| Compound | System | Method | Remark | Stable charge state q at E$_F$ = E$_V$ (amorphous In$_3$GaZn$_2$O$_8$) [e] | Charge state of lowest formation energy at the conduction band minimum of amorphous In$_3$GaZn$_2$O$_8$ [e] |
|---|---|---|---|---|---|
| O vacancy with extra NH, near the a-Al$_2$O$_3$/a-In$_3$GaZn$_2$O$_8$ interface | 0.4 Å into the a-In$_3$GaZn$_2$O$_8$ from interface 1 | HSE | one site in one model; shallow levels aren't counted; includes a wider rearrangement of the stack | 4 | 0.00 |
| oxygen-vacancy–nitrogen complex near the interface of an amorphous HfO$_2$ film on amorphous In$_3$GaZn$_2$O$_8$ | 2.9 Å into the a-In$_3$GaZn$_2$O$_8$ from interface 1 | HSE | one site in one model; shallow levels aren't counted; includes a wider rearrangement of the stack; its depth differs with its charge | 4 | -1 |